DFT results

r2SCAN on r2SCAN+rVV10 geometries run on gaseous triethylaluminium (AlEt3), C atom (bonded to 2 H, C and Al; one of 3 alike), isolated molecule finished: Bader charge of C (ground state) = -0.70 e, Bader charge of C (with the core hole, counting its charge) = -1.33 e
r²SCAN run on hydrogen at the coincidence interface joining Ru(0001) to β-Si3N4(0001), one solute atom per 1.58 nm², matched at 25:3 surface cells, rotated by 30°, Si3N4 strained by 2.6% and 2.6% (remark: this method missed its lab check; an idealized interface, with no sites tried inside the Si3N4; may not be fully relaxed; includes a transfer of charge that parted faces wouldn't have) finished: Rice-Wang change in the work of separation per solute atom (negative if embrittling) (solute on the Si3N4 fracture surface) = -0.64 eV, change in the work of separation per area (solute on the Si3N4 fracture surface) = -0.06 J/m²
LAK on r2SCAN geometries run on F-43m InAs host with carbon incorporated at 1.56% of the arsenic lattice positions (2.8×10²⁰ cm⁻³), periodic array of neutral dopants, at the undoped r2SCAN+rVV10 lattice, no spin-orbit coupling (remark: not checked against measurements) finished: Fermi level below the valence band edge (undoped host with as many holes in jellium) = 0.111 eV
scalar-relativistic r2SCAN run on Cl + Pd system (two neutral atoms in free space), lowest electronic state found finished: highest occupied orbital energy (0.6 Å apart) = -3.25 eV, highest occupied orbital energy (0.7 Å apart) = -4.38 eV, highest occupied orbital energy (0.8 Å apart) = -5.76 eV, highest occupied orbital energy (0.9 Å apart) = -6.10 eV, highest occupied orbital energy (1 Å apart) = -5.98 eV, highest occupied orbital energy (1.1 Å apart) = -5.65 eV
r2SCAN+rVV10 run on polar o-phase (Pca21) HfO2 (001) film with 8 layers of metal ions and vacuum on both sides, polar axis c, 1×2 cell, with 1 × (O²⁻ added on the positive face and O²⁻ taken off on the negative face) per 52 Å² cell (remark: not checked against measurements) finished: effective coordination number in cation layer 7 (counted from the polarization's positive face) = 6.7, effective coordination number in cation layer 8 (counted from the polarization's positive face) = 5.2
r²SCAN run on 4H-silicon carbide in #186, Ti on the Si site next to Si on the C site (Ti(Si)–Si(C)), 4H polytype, charge -1, Cs but nearly C3v symmetry, atom: the defect's Si, with 3 Si and 1 Ti as neighbours finished: single-atom (Einstein) wavenumber (stiffest axis, with all other atoms held) = 476 cm-1, single-atom (Einstein) wavenumber (middle axis, with all other atoms held) = 473 cm-1, single-atom (Einstein) wavenumber (softest axis, with all other atoms held) = 473 cm-1
one-shot HSE06 on r2SCAN+rVV10 orbitals and geometries run on a free-standing (211) film of 4 cation layers cut from antipolar orthorhombic (Pbca) Hf0.5Zr0.5O2, indexed on a 10.0 × 5.2 × 5.1 Å cell, Hf and Zr in alternate planes, bare (remark: not checked against measurements; the k-mesh can miss a band edge) finished: electron affinity (from the bulk band edge, face with the higher vacuum level) = 2.56 eV, electron affinity (from the bulk band edge, face with the lower vacuum level) = 2.53 eV
HSE06 on r2SCAN geometries run on InGaZnO4 with an amorphous structure, In atom (bonded to 5 O; 2.11 Å from the defect) at an O vacancy (charge +2; the missing O was bonded to 2 In and 1 Zn; nearest metals In at 2.0 Å, In at 2.1 Å, Zn at 2.8 Å, Zn at 3.5 Å and Ga at 3.6 Å) (remark: such values missed their lab check, which had only other elements; a learned potential made the glass; includes a lasting rearrangement of the glass) finished: quadrupole coupling C_Q of ¹¹⁵In = 281 MHz
RPBE//rev-vdW-DF2 run on reaction Rh(cyclo[CH2CH2CHCHCH2CHCHCH])(acac)* → Rh(acac)* + cyclo[CH2CH2CHCHCH2CHCHCH]* on Rh(211), acac: acetylacetonate finished: activation barrier from the adsorbed reactant = 0.46 eV
HSE06 (partly with r2SCAN force constants) + T-matrix and Boltzmann transport run on monoclinic ZrO2 in P21/c, interstitial H, charge +1, no free-carrier scattering, averaged over directions (remark: the same calculation in r2SCAN missed its lab check on dopants that give free carriers; the defect's scattering is probably a little low; the host's anharmonic force constants fit less well than usual) finished: threshold defect concentration (lowering the lattice thermal conductivity at 300 K by 10%) = 3.7e+20 cm⁻³
transition-state theory on ωB97M-V//r2SCAN+rVV10 run on (2×1)-reconstructed Si(100) carrying one H on every dimer atom, etch step (*Si)2(*SiH)SiH + NH3(g) → (*Si)2SiH(NH2) + *SiH2 (NH3 breaking the Si-Si dimer bond), 1.18 nm² cell (remark: r2SCAN+rVV10 missed its lab check on barriers) finished: log10 of the rate of crossing the barrier in s⁻¹ (from the gas at 1 Torr, per free site, 25 °C) = -12.1, log10 of the rate of crossing the barrier in s⁻¹ (from the gas at 1 Torr, per free site, 250 °C) = -5.6, log10 of the rate of crossing the barrier in s⁻¹ (from the gas at 1 Torr, per free site, 600 °C) = -2.0, log10 of the rate constant of crossing the barrier in s⁻¹ (from the adsorbed state, 25 °C) = -6.3, log10 of the rate constant of crossing the barrier in s⁻¹ (from the adsorbed state, 250 °C) = 1.5
optB88-vdW//r2SCAN+rVV10 run on pristine Mo(110), reaction MoCp2H2 → C10H11Mo* + H* (by C-H scission; MoCp2H2 = bis(cyclopentadienyl)dihydridomolybdenum) at a full inhibitor layer of acetic acid (bound by AcOH → C2H3O* + O* + ½ H2; 3.9 per nm²), less one molecule per cell,, 1.54 nm² cell (remark: not checked against measurements; a spectator ligand has slipped on or left its metal; no path to this product was searched; the inhibitors move aside, over an unknown barrier) finished: reaction energy (from the separated reactants to the adsorbed products) = -1.24 eV
r²SCAN run on In-Ga-Zn oxide (amorphous, 1:3:6 metal atomic ratio), O atom (bonded to 1 In and 2 Zn; 3.36 Å from the defect) at interstitial H (charge -1; as a hydroxyl; nearest metals Zn at 2.4 Å, Zn at 2.7 Å, In at 2.7 Å, In at 2.7 Å and In at 2.8 Å) (remark: not checked against measurements; a learned potential made the glass; metals trap two of the electrons, and in HSE06 such forms are almost never as stable as charge +1; includes a lasting rearrangement of the glass; without the cell's charged background, about 0.2 eV higher per unit of positive charge; with the core hole its sign may differ) finished: initial-state O 1s binding-energy shift (relative to its element's mean in the defect-free film) = -0.56 eV, initial-state O 1s binding-energy shift (relative to the same atom without the defect) = 0.05 eV
r2SCAN+rVV10//rev-vdW-DF2 run on reaction Ru(C2H5)Cp(CO)2* → Ru(C2H4)Cp(CO)2* + H* on Ru(0001) precovered with 3.1 C2H5 per nm², 1.59 nm² cell (remark: the same calculation in rev-vdW-DF2 missed its lab check on clean surfaces' barriers; the barrier may be too high, as the path starts above the reactants' lowest state) finished: activation barrier from the adsorbed reactant = 1.19 eV, energy of the transition state relative to the gas-phase reactant = -2.06 eV, energy of the transition state less that on the clean surface, both relative to the gas = 0.54 eV
r2SCAN+rVV10 run on organosilica glass (SiCOH) with equimolar CH3 and Si (model composition Si22C22O33H66), one He atom, at one cell's bottleneck, in a ring of 14 Si and 14 O atoms, centred 1.59 Å from the nearest atom of the undisturbed glass, closest contact He to H 2.17 Å (remark: the glass is a bond-switching model) finished: length of the hop over the barrier = 5.5 Å, largest net move of an atom of the glass in the hop over the barrier = 0.7 Å, barrier of that single hop from its shallower side (at coarser settings) = 0.16 eV, barrier of that single hop from its deeper side (at coarser settings) = 0.22 eV
scalar-relativistic PBE0 run on Be + P system (two neutral atoms in free space), lowest electronic state found, head-on collision, by centre-of-mass energy (remark: not checked against measurements) finished: distance of closest approach (at 1 eV) = 1.500 Å, distance of closest approach (at 3 eV) = 1.401 Å, distance of closest approach (at 10 eV) = 1.188 Å, distance of closest approach (at 30 eV) = 0.919 Å, distance of closest approach (at 100 eV) = 0.626 Å, distance of closest approach (at 300 eV) = 0.4288 Å